| Formula | Case | Theory | Remark | Harmonic Gibbs free energy of adsorption at 10 Pa and 200 °C [eV] | Harmonic Gibbs free energy of adsorption at 10 Pa and 300 °C [eV] | Harmonic Gibbs free energy of adsorption at 10 Pa and 400 °C [eV] |
|---|---|---|---|---|---|---|
| cyclo-CH₂CH₂CH₂CH₂CHCH adsorbed on Mo(110) | - | r2SCAN+rVV10//rev-vdW-DF2 | the same calculation in rev-vdW-DF2 missed its lab check on binding energies | -0.75 | -0.48 | -0.20 |
| chd adsorbed on Si-terminated tetragonal MoSi2(112) | chd: 1,3-cyclohexadiene | RPBE//rev-vdW-DF2 | the same calculation in rev-vdW-DF2 missed its lab check on binding energies | 0.57 | 0.86 | 1.14 |